[r2SCAN meta-GGA] low-density a-InGaZnO4 model with ρ = 4.75 g·cm⁻³, Ga atom (bonded to 4 O at 1.80 to 1.93 Å), defect-free, quenched sample 5 (remark: such values missed their lab check; a learned potential made the glass; the sign means little, as η is near 1): ⁷¹Ga NMR quadrupolar coupling parameter C_Q = -22.9 MHz, asymmetry parameter of the nuclear quadrupole interaction = 0.96